gas-phase reaction MoCl5 + SiH(NH2)3 → MoHCl4 + SiCl(NH2)3, second reactant: a molecular model of a hydride on nitride; surface modeled: silicon nitride
functional: transition-state theory with Eckart tunneling on PBE0-D3(BJ)//ωB97X-D3(BJ)
remark: not checked against measurements; overstated, as the saddle lies below the reactants
log10 of the high-pressure-limit rate constant (cm³ molecule⁻¹ s⁻¹) at 100 °C: -14.4
log10 of the high-pressure-limit rate constant (cm³ molecule⁻¹ s⁻¹) at 200 °C: -14.8
log10 of the high-pressure-limit rate constant (cm³ molecule⁻¹ s⁻¹) at 300 °C: -15.0
log10 of the high-pressure-limit rate constant (cm³ molecule⁻¹ s⁻¹) at 400 °C: -15.1

the gas-phase silylation SiCl4 + Si2H6 → SiH3SiCl3 + SiH3Cl
functional: transition-state theory with Eckart tunneling on CCSD(T)//ωB97X-D3(BJ)
remark: not checked against measurements
log10 of the high-pressure-limit rate constant (cm³ molecule⁻¹ s⁻¹) at 100 °C: -53.8
log10 of the high-pressure-limit rate constant (cm³ molecule⁻¹ s⁻¹) at 200 °C: -45.4
log10 of the high-pressure-limit rate constant (cm³ molecule⁻¹ s⁻¹) at 300 °C: -39.9
log10 of the high-pressure-limit rate constant (cm³ molecule⁻¹ s⁻¹) at 400 °C: -36.0

gas-phase addition pathway from OsO4 + NH3 to OsO2(NH2O)(OH)
functional: transition-state theory with Eckart tunneling on PBE0-D3(BJ)//ωB97X-D3(BJ)
remark: not checked against measurements; may be far slower at low pressure
log10 of the high-pressure-limit rate constant (cm³ molecule⁻¹ s⁻¹) at 100 °C: -33.6
log10 of the high-pressure-limit rate constant (cm³ molecule⁻¹ s⁻¹) at 200 °C: -29.2
log10 of the high-pressure-limit rate constant (cm³ molecule⁻¹ s⁻¹) at 300 °C: -26.3
log10 of the high-pressure-limit rate constant (cm³ molecule⁻¹ s⁻¹) at 400 °C: -24.2

reaction Zn(CH3)2(g) + SiH4(g) → Zn(SiH3)(CH3)(g) + CH4(g)
functional: transition-state theory with Eckart tunneling on CCSD(T)//ωB97X-D3(BJ)
remark: not checked against measurements; its basis overbinds saddles with such heavy atoms, so the barrier is probably too low
log10 of the high-pressure-limit rate constant (cm³ molecule⁻¹ s⁻¹) at 100 °C: -36.7
log10 of the high-pressure-limit rate constant (cm³ molecule⁻¹ s⁻¹) at 200 °C: -31.6
log10 of the high-pressure-limit rate constant (cm³ molecule⁻¹ s⁻¹) at 300 °C: -28.1
log10 of the high-pressure-limit rate constant (cm³ molecule⁻¹ s⁻¹) at 400 °C: -25.6